Calculated properties

According to rev-vdW-DF2, Bi on N's site in free-standing monolayer h-BN (remark: the conduction band edge is a weakly bound state; such values missed their lab check) has an E<sub>CBM</sub> - E(1+/0) of 4.60 eV and an E<sub>CBM</sub> - E(0/1-) of -0.06 eV.
At the HSE06 (relaxed in HSE06) level, interstitial O in amorphous In-Zn oxide (In:Zn = 1:3) (at a site where it rests at charge 0 as a peroxide ion, with O bonded to Zn at 1.98 Å, In at 2.18 Å, and O bonded to Zn at 1.94 Å, Zn at 2.08 Å, In at 2.27 Å) (remark: a learned potential made the glass; not checked against measurements, and a related check on crystals missed; one site in one model) shows an E<sub>CBM</sub> - E(1-/2-) of 1.04 eV and an E(1-/2-) - E<sub>VBM</sub> of 1.09 eV.
At the r2SCAN level, interstitial O in a non-crystalline In-Ga-Zn mixed oxide (In:Ga:Zn = 4:2:3 by moles of metal) (at a site where it rests at charge 0 as a peroxide ion, with O bonded to Ga at 1.96 Å, In at 2.19 Å, and O bonded to In at 2.09 Å, Zn at 2.19 Å, In at 2.64 Å) (remark: a learned potential made the glass; not checked against measurements, and a related check on crystals missed; the RPA puts such levels lower in energy; one site in one model; includes a lasting rearrangement of the glass) shows an E<sub>CBM</sub> - E(0/2-) of 0.91 eV.
According to HSE06, nitrogen substituting for oxygen in amorphous indium zinc oxide with In:Zn = 5:1 (at an O site originally bonded to Zn at 2.04 Å, In at 2.27 Å, In at 2.32 Å, In at 2.43 Å, In at 2.53 Å) (remark: a learned potential made the glass; not checked against measurements, and a related check on crystals missed; a single hole may be bound too weakly; one site in one model) has an E<sub>CBM</sub> - E(1+/0) of 0.18 eV, an E<sub>CBM</sub> - E(0/1-) of 0.43 eV, an E(1+/0) - E<sub>VBM</sub> of 1.71 eV and an E(0/1-) - E<sub>VBM</sub> of 1.46 eV.
At the HSE06 level, oxygen vacancy point defect in non-crystalline InGaZnO<sub>4</sub> (mean over 6 sites with 1 In + 1 Ga + 2 Zn around the O site) (remark: a learned potential made the glass; not checked against measurements; the RPA puts such levels lower in energy; some of its traps are shallow in r2SCAN, and may ionise in a larger cell) shows an E<sub>CBM</sub> - E(2+/0) of -0.46 eV and a depth of the ε(+2/0) transition level below the CBM, after any downhill hop at each charge of -0.38 eV.
According to HISS, F on O's site in amorphous In-Ga-Zn oxide (In:Ga:Zn = 2:3:1) (at an O site originally bonded to In at 2.05 Å, In at 2.08 Å, In at 2.11 Å) (remark: a learned potential made the glass; not checked against measurements; one site in one model; the ion has left its site, so it's more like an interstitial near a neutral vacancy) has an E<sub>CBM</sub> - E(1+/1-) of -0.62 eV.
According to r2SCAN, N_O in a-Ga<sub>2</sub>O<sub>3</sub> (at an O site originally bonded to Ga at 1.82 Å, Ga at 1.84 Å, Ga at 1.89 Å) (remark: a learned potential made the glass; not checked against measurements, and a related check on crystals missed; a single hole may be bound too weakly; one site in one model) has an E<sub>CBM</sub> - E(1+/0) of 0.87 eV, an E<sub>CBM</sub> - E(0/1-) of 1.11 eV, an E(1+/0) - E<sub>VBM</sub> of 1.42 eV and an E(0/1-) - E<sub>VBM</sub> of 1.18 eV.
According to DD-PBE0, interstitial O in amorphous Ga-Zn oxide (Ga:Zn = 5:1) (at a site where it rests at charge 0 as a peroxide ion, with O bonded to Ga at 1.90 Å, and O bonded to Ga at 1.92 Å, Ga at 2.01 Å) (remark: a learned potential made the glass; not checked against measurements, and a related check on crystals missed; a single hole may be bound too weakly; one site in one model) has an E<sub>CBM</sub> - E(0/1-) of 1.70 eV, an E<sub>CBM</sub> - E(1-/2-) of 2.59 eV, an E(0/1-) - E<sub>VBM</sub> of 2.96 eV and an E(1-/2-) - E<sub>VBM</sub> of 2.06 eV.
At the r2SCAN level, fluorine substituting for oxygen in amorphous indium zinc oxide with In:Zn = 1:2 (at an O site originally bonded to Zn at 1.88 Å, In at 2.03 Å, In at 2.05 Å) (remark: a learned potential made the glass; not checked against measurements; one site in one model; in a larger cell the conduction band may take its electrons) shows an E<sub>CBM</sub> - E(1+/1-) of -0.62 eV.
According to HSE06 (relaxed in HSE06), F occupying the oxygen site in amorphous 1:3:2 In-Ga-Zn oxide (at an O site originally bonded to Ga at 1.86 Å, Ga at 1.87 Å, Ga at 2.19 Å, In at 2.30 Å) (remark: a learned potential made the glass; not checked against measurements; one site in one model; the ion has left its site, so it's more like an interstitial near a neutral vacancy) has an E<sub>CBM</sub> - E(1+/1-) of -0.13 eV.
At the HSE06 (relaxed in HSE06) level, N on O's site in amorphous Ga-Zn oxide (Ga:Zn = 1:1) (at an O site originally bonded to Ga at 1.84 Å, Ga at 1.86 Å, Zn at 1.94 Å) (remark: a learned potential made the glass; not checked against measurements, and a related check on crystals missed; one site in one model) shows an E<sub>CBM</sub> - E(1+/0) of 1.43 eV, an E<sub>CBM</sub> - E(0/1-) of 0.81 eV, an E(1+/1-) - E<sub>VBM</sub> of 1.47 eV, an E(1+/0) - E<sub>VBM</sub> of 1.16 eV and an E(0/1-) - E<sub>VBM</sub> of 1.78 eV.
At the HSE06 (relaxed in HSE06) level, interstitial O in a non-crystalline In-Ga-Zn mixed oxide (In:Ga:Zn = 3:1:1 by moles of metal) (at a site where it rests at charge 0 as a peroxide ion, with O bonded to Ga at 1.97 Å, In at 2.19 Å, and O bonded to Zn at 2.01 Å, In at 2.20 Å) (remark: a learned potential made the glass; not checked against measurements, and a related check on crystals missed; one site in one model; a lower form of another sort isn't counted) shows an E<sub>CBM</sub> - E(0/1-) of -0.27 eV, an E<sub>CBM</sub> - E(1-/2-) of 1.11 eV, an E(0/1-) - E<sub>VBM</sub> of 2.34 eV and an E(1-/2-) - E<sub>VBM</sub> of 0.95 eV.
According to HSE06, F occupying the oxygen site in amorphous 3:2:1 In-Ga-Zn oxide (at an O site originally bonded to Ga at 1.84 Å, In at 2.08 Å, In at 2.11 Å) (remark: a learned potential made the glass; not checked against measurements; one site in one model; includes a lasting rearrangement of the glass) has an E<sub>CBM</sub> - E(1+/1-) of -1.02 eV.
According to HSE06, an O vacancy in amorphous In-Ga oxide (In:Ga = 1:1) (mean over samples) (remark: a learned potential made the glass; not checked against measurements; the RPA puts such levels lower in energy) has an energy separation E<sub>C</sub> − E<sub>T</sub> for the +2/0 transition between the lowest-energy sites of the two charge states of -0.25 eV.
At the HSE06 level, fluorine substituting for oxygen in amorphous indium gallium oxide with In:Ga = 2:1 (at an O site originally bonded to Ga at 1.85 Å, In at 2.07 Å, In at 2.11 Å) (remark: a learned potential made the glass; not checked against measurements; one site in one model; may include the glass's own relaxation) shows an E<sub>CBM</sub> - E(1+/1-) of -1.16 eV.
At the HSE06 level, nitrogen substituting for oxygen in amorphous indium zinc oxide with In:Zn = 1:1 (at an O site originally bonded to Zn at 1.93 Å, In at 2.11 Å, In at 2.13 Å, In at 2.62 Å) (remark: a learned potential made the glass; not checked against measurements, and a related check on crystals missed; a single hole may be bound too weakly; one site in one model) shows an E<sub>CBM</sub> - E(1+/0) of 0.63 eV, an E<sub>CBM</sub> - E(0/1-) of 0.60 eV, an E(1+/0) - E<sub>VBM</sub> of 1.26 eV and an E(0/1-) - E<sub>VBM</sub> of 1.28 eV.
At the HSE06 level, interstitial O in a non-crystalline In-Ga-Zn mixed oxide (In:Ga:Zn = 1:3:6 by moles of metal) (at a site where it rests at charge 0 as a peroxide ion, with O bonded to Ga at 1.95 Å, Zn at 2.00 Å, Zn at 2.23 Å, and O bonded to In at 2.31 Å, In at 2.36 Å) (remark: a learned potential made the glass; not checked against measurements, and a related check on crystals missed; a single hole may be bound too weakly; one site in one model; includes a lasting rearrangement of the glass) shows an E<sub>CBM</sub> - E(1-/2-) of 1.61 eV and an E(1-/2-) - E<sub>VBM</sub> of 0.97 eV.
At the HSE06 (relaxed in HSE06) level, O interstitial in amorphous Ga-Zn-O (Ga:Zn = 1:2) (at a site where it rests at charge 0 as a peroxide ion, with O bonded to Zn at 1.97 Å, Ga at 2.21 Å, Zn at 2.24 Å, and O bonded to Zn at 1.93 Å, Zn at 2.00 Å) (remark: a learned potential made the glass; not checked against measurements, and a related check on crystals missed; the RPA puts such levels lower in energy; one site in one model; includes a lasting rearrangement of the glass) shows an E<sub>CBM</sub> - E(0/2-) of 1.16 eV.
According to DD-PBE0, molecular O<sub>2</sub> at an interstitial site in a-In-Ga-O (In:Ga atomic ratio 1:2) (at a site beside a void where it rests at charge 0 as a triplet O2 molecule, with O bonded to no metal, and O bonded to no metal) (remark: a learned potential made the glass; not checked against measurements, and a related check on crystals missed; one site in one model) has an E<sub>CBM</sub> - E(0/2-) of 1.38 eV, an E<sub>CBM</sub> - E(0/1-) of 1.54 eV and an E<sub>CBM</sub> - E(1-/2-) of 1.23 eV.
According to HSE06 (relaxed in HSE06), fluorine substituting for oxygen in amorphous gallium zinc oxide with Ga:Zn = 2:1 (at an O site originally bonded to Ga at 1.84 Å, Ga at 1.86 Å, Ga at 1.89 Å) (remark: a learned potential made the glass; not checked against measurements; one site in one model; includes a lasting rearrangement of the glass) has an E<sub>CBM</sub> - E(1+/1-) of -0.35 eV.
At the r2SCAN level, interstitial O in amorphous In-Ga-Zn oxide (In:Ga:Zn = 1:1:4) (at a site where it rests at charge 0 as a peroxide ion, with O bonded to Zn at 2.09 Å, Zn at 2.48 Å, In at 2.58 Å, and O bonded to Zn at 2.07 Å, In at 2.20 Å, In at 2.23 Å) (remark: a learned potential made the glass; not checked against measurements, and a related check on crystals missed; a single hole may be bound too weakly; one site in one model) shows an E<sub>CBM</sub> - E(0/1-) of 0.83 eV, an E<sub>CBM</sub> - E(1-/2-) of 0.64 eV, an E(0/1-) - E<sub>VBM</sub> of 0.38 eV and an E(1-/2-) - E<sub>VBM</sub> of 0.58 eV.
At the DD-PBE0 level, V_O defect in amorphous In-Ga oxide, In/Ga = 3/1 (mean over samples) (remark: a learned potential made the glass; not checked against measurements; some of its traps are shallow in r2SCAN, and may ionise in a larger cell) shows an energy separation E<sub>C</sub> − E<sub>T</sub> for the +2/0 transition between the lowest-energy sites of the two charge states of -0.19 eV.
At the HISS level, oxygen vacancy in amorphous In–Ga–Zn–O (In:Ga:Zn = 3:1:2) (168-atom sample no. 3) (remark: a learned potential made the glass; not checked against measurements) shows an energy separation E<sub>C</sub> − E<sub>T</sub> for the +2/0 transition between the lowest-energy sites of the two charge states of -0.06 eV.
According to DD-PBE0, fluorine substituting for oxygen in amorphous gallium zinc oxide with Ga:Zn = 1:5 (at an O site originally bonded to Ga at 1.84 Å, Zn at 1.96 Å, Zn at 2.06 Å, Zn at 2.15 Å) (remark: a learned potential made the glass; not checked against measurements; one site in one model; the ion has left its site, so it's more like an interstitial near a neutral vacancy) has an E<sub>CBM</sub> - E(1+/1-) of 0.32 eV.
According to DD-PBE0, interstitial O in a non-crystalline In-Ga-Zn mixed oxide (In:Ga:Zn = 4:1:1 by moles of metal) (at a site where it rests at charge 0 as a peroxide ion, with O bonded to In at 2.12 Å, In at 2.29 Å, and O bonded to Ga at 2.07 Å, In at 2.17 Å, In at 2.49 Å) (remark: a learned potential made the glass; not checked against measurements, and a related check on crystals missed; a single hole may be bound too weakly; one site in one model) has an E<sub>CBM</sub> - E(0/1-) of 0.88 eV and an E(0/1-) - E<sub>VBM</sub> of 2.10 eV.
At the HISS level, interstitial H in amorphous In-Ga-Zn oxide (In:Ga:Zn = 2:1:2) (161-atom sample no. 6) (remark: a learned potential made the glass; not checked against measurements) shows a level depth E<sub>C</sub> − ε(+1/-1) with each charge at its own most stable site (charge -1 limited to the hydride form) of -0.73 eV and an energy separation E<sub>C</sub> − E<sub>T</sub> for the +1/-1 transition between the lowest-energy sites of the two charge states of -0.20 eV.
At the HISS level, N on O's site in amorphous In-Ga-Zn oxide (In:Ga:Zn = 1:4:1) (at an O site originally bonded to Ga at 1.85 Å, Ga at 1.90 Å, Ga at 2.13 Å, Zn at 2.20 Å) (remark: a learned potential made the glass; not checked against measurements, and a related check on crystals missed; one site in one model; includes a lasting rearrangement of the glass) shows an E<sub>CBM</sub> - E(1+/1-) of 1.33 eV and an E(1+/1-) - E<sub>VBM</sub> of 2.48 eV.
At the r2SCAN level, interstitial O in amorphous In-Zn oxide (In:Zn = 1:5) (at a site where it rests at charge 0 as a peroxide ion, with O bonded to In at 2.13 Å, In at 2.44 Å, and O bonded to Zn at 1.97 Å, Zn at 2.07 Å, In at 2.22 Å) (remark: a learned potential made the glass; not checked against measurements, and a related check on crystals missed; the RPA puts such levels lower in energy; one site in one model) shows an E<sub>CBM</sub> - E(0/2-) of 0.81 eV.
According to HSE06 (relaxed in HSE06), N occupying the oxygen site in amorphous 2:2:1 In-Ga-Zn oxide (at an O site originally bonded to Ga at 1.86 Å, Ga at 1.92 Å, In at 2.17 Å) (remark: a learned potential made the glass; not checked against measurements, and a related check on crystals missed; one site in one model) has an E<sub>CBM</sub> - E(1+/0) of 1.21 eV, an E<sub>CBM</sub> - E(0/1-) of 1.05 eV, an E(1+/1-) - E<sub>VBM</sub> of 1.44 eV, an E(1+/0) - E<sub>VBM</sub> of 1.36 eV and an E(0/1-) - E<sub>VBM</sub> of 1.52 eV.
According to HISS, N on O's site in amorphous In-Ga-Zn oxide (In:Ga:Zn = 1:1:2) (at an O site originally bonded to Zn at 1.94 Å, Zn at 2.00 Å, In at 2.12 Å, Ga at 2.14 Å) (remark: a learned potential made the glass; not checked against measurements, and a related check on crystals missed; a single hole may be bound too weakly; one site in one model) has an E<sub>CBM</sub> - E(1+/0) of 1.80 eV, an E<sub>CBM</sub> - E(0/1-) of 1.69 eV, an E(1+/0) - E<sub>VBM</sub> of 1.67 eV and an E(0/1-) - E<sub>VBM</sub> of 1.78 eV.
At the DD-PBE0 level, molecular O<sub>2</sub> at an interstitial site in a-In-Ga-O (In:Ga atomic ratio 1:5) (at a site beside a void where it rests at charge 0 as a triplet O2 molecule, with O bonded to no metal, and O bonded to no metal) (remark: a learned potential made the glass; not checked against measurements, and a related check on crystals missed; one site in one model) shows an E<sub>CBM</sub> - E(0/1-) of 1.56 eV.
At the DD-PBE0 level, interstitial O in amorphous In-Ga-Zn oxide (In:Ga:Zn = 2:1:3) (at a site where it rests at charge 0 as a peroxide ion, with O bonded to In at 2.09 Å, In at 2.19 Å, and O bonded to In at 2.20 Å, Zn at 2.24 Å) (remark: a learned potential made the glass; not checked against measurements, and a related check on crystals missed; one site in one model) shows an E<sub>CBM</sub> - E(0/2-) of 1.27 eV and an E(0/2-) - E<sub>VBM</sub> of 1.79 eV.